Crystal  Symmetry  System  Theory  Remark  E_form (E_F at midgap) [eV]
ordered CdSiAs0.5P1.5  C2  C_{P}, 2b position, fractional coordinates 0, 0.29, 0.5, optimal growth conditions for forming the defect  r2SCAN with HSE06 band edges  -  1.89
YAl7N8  Cm  N vacancy, site 2a at 0.7 0 0.01, in the growth that favours it most  r2SCAN with HSE06 band edges  further charges may be stable  1.17
ZrS2  R-3m  Nb_{Zr}, at the allowed chemical potentials that minimize its formation energy  r2SCAN+rVV10 with HSE06 band edges  -  0.50
Ba2SiSe4  P2_1/m  K_{Ba}, crystallographic site 2e at (0.3, 0.25, 0.58), synthesis conditions most favoring the defect  r2SCAN+rVV10 with HSE06 band edges  further charges may be stable  -0.60